{"compound": "RuSc6Zn5(100) slab", "space_group": "Cmmm", "system": "RuSc6Zn5-terminated, with RuSc6Zn5 beneath", "method": "DFT (r2SCAN)", "WF [eV]": 3.77}
{"compound": "La3Si3Cl2", "space_group": "C2/m", "system": "(001) surface, ending in Si over Cl", "method": "r²SCAN+rVV10", "WF [eV]": 3.77}